At the r²SCAN level, a Ga atom (bonded to 4 O; 2.48 Å from the defect) at interstitial H (charge -1; as a hydroxyl; nearest metals Ga at 2.5 Å, Ga at 2.7 Å, In at 2.7 Å, Zn at 2.7 Å and Ga at 2.8 Å) in InGaZnO4 in the amorphous state (remark: not checked against measurements; a learned potential made the glass; it may ionize in a larger cell; metals trap two of the electrons, and in HSE06 such forms are almost never as stable as charge +1; includes a lasting rearrangement of the glass; without the cell's charged background, about 0.2 eV higher per unit of positive charge; with the core hole its sign may differ) shows an initial-state Ga 1s binding energy relative to the average for gallium in the defect-free film of 0.37 eV and an initial-state ΔBE(Ga 1s) vs. the same atom without the defect of 0.29 eV.